Calculated properties

Compound, Case, Functional, Remark, Result
amorphous Ga-Zn oxide (Ga:Zn = 1:1), "O atom (bonded to 3 Ga at 1.86 to 2.03 Å), defect-free, quenched sample 3", HSE06 on r²SCAN geometries, such values missed their lab check; a learned potential made the glass, quadrupole coupling C_Q of ¹⁷O 5.79 MHz
amorphous indium gallium zinc oxide with an atomic ratio of In:Ga:Zn = 3:2:1, "O atom (bonded to 3 In and 1 Zn; 3.55 Å from the defect) at an O vacancy (charge 0; the missing O was bonded to 3 In; nearest metals In at 1.7 Å, In at 2.0 Å, In at 2.3 Å, Ga at 3.0 Å and Ga at 3.5 Å)", LAK on r²SCAN geometries, such values missed their lab check; a learned potential made the glass, quadrupole coupling C_Q of ¹⁷O -2.48 MHz
amorphous indium gallium zinc oxide with an atomic ratio of In:Ga:Zn = 1:3:6, "O atom (bonded to 1 Ga and 2 Zn; to 1 Ga and 3 Zn without the defect; 3.25 Å from the defect) at two interstitial H from a split H2 (charge 0; as one H on metal and a hydroxyl; the metals nearest to either H are Zn at 1.7 Å, Zn at 1.8 Å, Ga at 2.3 Å, Zn at 2.5 Å and In at 2.7 Å)", HSE06 on r²SCAN geometries, such values missed their lab check; a learned potential made the glass, quadrupole coupling C_Q of ¹⁷O 4.69 MHz
amorphous indium zinc oxide with an atomic In:Zn ratio of 1:5, "O atom (bonded to 4 Zn; 3.31 Å from the defect) at an O vacancy (charge 0; the missing O was bonded to 1 In and 3 Zn; nearest metals In at 2.1 Å, Zn at 2.2 Å, Zn at 2.5 Å, Zn at 2.7 Å and Zn at 3.1 Å)", LAK on r²SCAN geometries, "such values missed their lab check; a learned potential made the glass; it may ionize in a larger cell; the sign means little, as η is near 1", quadrupole coupling C_Q of ¹⁷O -2.45 MHz
amorphous gallium zinc oxide with an atomic Ga:Zn ratio of 5:1, "O atom (bonded to 2 Ga and 1 Zn; 3.46 Å from the defect) at an O vacancy holding two H (charge +2; as one H on metal and a hydroxyl; the missing O was bonded to 3 Ga; nearest metals Ga at 1.9 Å, Ga at 2.0 Å, Ga at 2.1 Å, Zn at 3.0 Å and Ga at 3.1 Å)", HSE06 on r²SCAN geometries, such values missed their lab check; a learned potential made the glass, quadrupole coupling C_Q of ¹⁷O 5.72 MHz
Ga₂O₃ in the amorphous phase, "O atom (bonded to 3 Ga; 2.77 Å from the defect) at an O vacancy holding one H (charge -1; as H on metal; the missing O was bonded to 3 Ga; nearest metals Ga at 1.6 Å, Ga at 1.9 Å, Ga at 2.1 Å, Ga at 3.2 Å and Ga at 3.4 Å)", r2SCAN, such values missed their lab check; a learned potential made the glass; metals trap two of the electrons, quadrupole coupling C_Q of ¹⁷O 6.29 MHz; field-gradient asymmetry η 0.29
amorphous InGaZnO4, "O atom (bonded to 2 In, 1 Ga and 1 Zn; 2.41 Å from the defect) at an O vacancy holding one H (charge -1; as H on metal; the missing O was bonded to 3 In; nearest metals In at 1.7 Å, In at 1.8 Å, In at 2.2 Å, Zn at 3.1 Å and In at 3.2 Å)", r2SCAN, "such values missed their lab check; a learned potential made the glass; it may ionize in a larger cell; metals trap two of the electrons, and in HSE06 such forms are almost never as stable as charge +1", quadrupole coupling C_Q of ¹⁷O -1.46 MHz; field-gradient asymmetry η 0.67
amorphous indium gallium oxide with an atomic In:Ga ratio of 1:1, "O atom (bonded to 3 In; 3.98 Å from the defect) at interstitial H (charge +1; as a hydroxyl; nearest metals Ga at 2.4 Å, In at 2.6 Å, In at 2.6 Å, In at 2.7 Å and In at 2.9 Å)", r2SCAN, such values missed their lab check; a learned potential made the glass, quadrupole coupling C_Q of ¹⁷O 5.94 MHz; field-gradient asymmetry η 0.50
amorphous In-Ga oxide (In:Ga = 1:2), "O atom (bonded to 4 In; 2.41 Å from the defect) at interstitial H (charge -1; as H on metal; nearest metals Ga at 1.8 Å, In at 2.0 Å, In at 2.7 Å, Ga at 3.2 Å and In at 3.4 Å)", LAK on r²SCAN geometries, "such values missed their lab check; a learned potential made the glass; usually not the lowest form at this charge; the sign means little, as η is near 1", quadrupole coupling C_Q of ¹⁷O -2.14 MHz
amorphous indium gallium zinc oxide with an atomic ratio of In:Ga:Zn = 1:4:1, "O atom (bonded to 1 In, 1 Ga and 1 Zn at 1.83 to 2.00 Å), quenched sample no. 7, free of defects", HSE06 on r²SCAN geometries, such values missed their lab check; a learned potential made the glass, quadrupole coupling C_Q of ¹⁷O 5.93 MHz
amorphous indium gallium zinc oxide with an atomic ratio of In:Ga:Zn = 2:3:1, "O atom (bonded to 2 Ga and 1 Zn; 3.78 Å from the defect) at an O vacancy with one H 2.6 Å away (charge -1; as H on metal; the missing O was bonded to 3 In; the metals nearest to the vacant site are In at 1.5 Å, In at 2.0 Å, In at 2.3 Å, Ga at 3.1 Å and Zn at 3.2 Å)", r2SCAN, "such values missed their lab check; a learned potential made the glass; metals trap two of the electrons, and in HSE06 such forms are almost never as stable as charge +1", quadrupole coupling C_Q of ¹⁷O 4.47 MHz; field-gradient asymmetry η 0.76
amorphous indium gallium zinc oxide with an atomic ratio of In:Ga:Zn = 5:1:6, "O atom (bonded to 1 In and 3 Zn; 3.56 Å from the defect) (the lower in coupling of 2 such) at interstitial H (charge -1; as a hydroxyl; nearest metals Zn at 2.3 Å, Zn at 2.6 Å, In at 2.7 Å, In at 2.9 Å and In at 2.9 Å)", r2SCAN, "such values missed their lab check; a learned potential made the glass; it may ionize in a larger cell; metals trap two of the electrons, and in HSE06 such forms are almost never as stable as charge +1; includes a lasting rearrangement of the glass", quadrupole coupling C_Q of ¹⁷O -1.90 MHz; field-gradient asymmetry η 0.57
amorphous indium zinc oxide with an atomic In:Zn ratio of 1:2, "O atom (bonded to 1 In and 3 Zn; 3.69 Å from the defect) at interstitial H (charge -1; as a hydroxyl; nearest metals Zn at 2.7 Å, In at 2.7 Å, Zn at 2.8 Å, Zn at 3.1 Å and Zn at 3.1 Å)", HSE06 on r²SCAN geometries, "such values missed their lab check; a learned potential made the glass; it may ionize in a larger cell; metals trap two of the electrons, and in HSE06 such forms are almost never as stable as charge +1; includes a lasting rearrangement of the glass", quadrupole coupling C_Q of ¹⁷O 2.70 MHz
amorphous gallium zinc oxide with an atomic Ga:Zn ratio of 1:5, "O atom (bonded to 1 Ga and 3 Zn; 3.60 Å from the defect) at an O vacancy holding one H (charge -1; as H on metal; the missing O was bonded to 4 Zn; nearest metals Zn at 1.6 Å, Zn at 1.8 Å, Zn at 2.1 Å, Zn at 2.3 Å and Zn at 3.1 Å)", HSE06 on r²SCAN geometries, "such values missed their lab check; a learned potential made the glass; it may ionize in a larger cell; metals trap two of the electrons, and in HSE06 such forms are almost never as stable as charge +1", quadrupole coupling C_Q of ¹⁷O 3.82 MHz
amorphous indium gallium oxide with an atomic In:Ga ratio of 2:1, "O atom (bonded to 1 In and 2 Ga; 2.96 Å from the defect) at an O vacancy (charge 0; the missing O was bonded to 1 In and 2 Ga; nearest metals Ga at 1.5 Å, In at 2.1 Å, Ga at 2.1 Å, In at 3.0 Å and In at 3.5 Å)", r2SCAN, such values missed their lab check; a learned potential made the glass, quadrupole coupling C_Q of ¹⁷O 4.91 MHz; field-gradient asymmetry η 0.70
amorphous indium zinc oxide with an atomic In:Zn ratio of 1:3, "O atom (bonded to 2 In and 2 Zn; 3.32 Å from the defect) at interstitial H (charge -1; as a hydroxyl; nearest metals Zn at 2.3 Å, Zn at 2.4 Å, Zn at 2.4 Å, In at 2.7 Å and Zn at 2.8 Å)", r2SCAN, "such values missed their lab check; a learned potential made the glass; it may ionize in a larger cell; metals trap two of the electrons, and in HSE06 such forms are almost never as stable as charge +1; includes a lasting rearrangement of the glass", quadrupole coupling C_Q of ¹⁷O 2.31 MHz; field-gradient asymmetry η 0.41
amorphous gallium zinc oxide with an atomic Ga:Zn ratio of 2:1, "O atom (bonded to 2 Ga and 1 Zn; 2.55 Å from the defect) at an O vacancy with one H 2.3 Å away (charge -1; as H on metal; the missing O was bonded to 2 Ga and 1 Zn; the metals nearest to the vacant site are Zn at 1.2 Å, Ga at 1.7 Å, Ga at 2.5 Å, Ga at 3.0 Å and Ga at 3.1 Å)", r2SCAN, such values missed their lab check; a learned potential made the glass; metals trap two of the electrons, quadrupole coupling C_Q of ¹⁷O 5.28 MHz; field-gradient asymmetry η 0.23
amorphous indium gallium zinc oxide with an atomic ratio of In:Ga:Zn = 2:1:3, "O atom (bonded to 1 In, 1 Ga and 2 Zn; 2.86 Å from the defect) at an O vacancy holding one H (charge -1; as H on metal; the missing O was bonded to 1 In, 1 Ga and 1 Zn; nearest metals Zn at 1.7 Å, Ga at 1.7 Å, In at 2.3 Å, In at 2.8 Å and Zn at 3.2 Å)", r2SCAN, "such values missed their lab check; a learned potential made the glass; it may ionize in a larger cell; metals trap two of the electrons, and in HSE06 such forms are almost never as stable as charge +1; the sign means little, as η is near 1", quadrupole coupling C_Q of ¹⁷O 1.59 MHz; field-gradient asymmetry η 0.90
amorphous indium gallium zinc oxide with an atomic ratio of In:Ga:Zn = 1:1:2, "O atom (bonded to 3 In and 1 Ga; 3.61 Å from the defect) at interstitial H (charge -1; as H on metal; nearest metals Zn at 1.6 Å, Ga at 1.8 Å, Zn at 2.9 Å, Ga at 3.0 Å and Ga at 3.3 Å)", LAK on r²SCAN geometries, such values missed their lab check; a learned potential made the glass; usually not the lowest form at this charge; includes a lasting rearrangement of the glass, quadrupole coupling C_Q of ¹⁷O 1.89 MHz
amorphous indium gallium zinc oxide with an atomic ratio of In:Ga:Zn = 10:1:1, "O atom (bonded to 1 In, 1 Ga and 1 Zn; to 2 In, 1 Ga and 1 Zn without the defect; 3.60 Å from the defect) at an O vacancy holding one H (charge +1; as H on metal; the missing O was bonded to 2 In and 1 Ga; nearest metals Ga at 2.0 Å, In at 2.3 Å, In at 2.7 Å, Zn at 3.7 Å and Ga at 3.8 Å)", r2SCAN, such values missed their lab check; a learned potential made the glass, quadrupole coupling C_Q of ¹⁷O 4.86 MHz; field-gradient asymmetry η 0.39
amorphous indium zinc oxide with an atomic In:Zn ratio of 5:1, "O atom (bonded to 3 In and 1 Zn; 3.00 Å from the defect) (the higher in coupling of 2 such) at an O vacancy (charge +2; the missing O was bonded to 1 In and 2 Zn; nearest metals In at 2.2 Å, Zn at 2.3 Å, Zn at 2.5 Å, In at 3.2 Å and In at 3.7 Å)", r2SCAN, such values missed their lab check; a learned potential made the glass, quadrupole coupling C_Q of ¹⁷O 2.00 MHz; field-gradient asymmetry η 0.54
amorphous indium gallium zinc oxide with an atomic ratio of In:Ga:Zn = 4:1:1, "O atom (bonded to 1 In, 2 Ga and 1 Zn; 3.97 Å from the defect) at interstitial H (charge +1; as a hydroxyl; nearest metals In at 2.5 Å, Zn at 2.5 Å, In at 2.6 Å, In at 2.8 Å and In at 3.0 Å)", LAK on r²SCAN geometries, such values missed their lab check; a learned potential made the glass, quadrupole coupling C_Q of ¹⁷O -2.63 MHz
amorphous indium zinc oxide with an atomic In:Zn ratio of 2:1, "O atom (bonded to 2 In and 2 Zn; 3.45 Å from the defect) at an O vacancy (charge +2; the missing O was bonded to 3 In and 1 Zn; nearest metals In at 2.3 Å, Zn at 2.4 Å, In at 2.7 Å, In at 2.8 Å and In at 3.0 Å)", r2SCAN, such values missed their lab check; a learned potential made the glass; includes a lasting rearrangement of the glass, quadrupole coupling C_Q of ¹⁷O -2.61 MHz; field-gradient asymmetry η 0.53
amorphous indium zinc oxide with an atomic In:Zn ratio of 1:1, "O atom (bonded to 1 In and 3 Zn at 1.92 to 2.27 Å), quenched sample no. 6, free of defects", HSE06 on r²SCAN geometries, such values missed their lab check; a learned potential made the glass, quadrupole coupling C_Q of ¹⁷O -3.15 MHz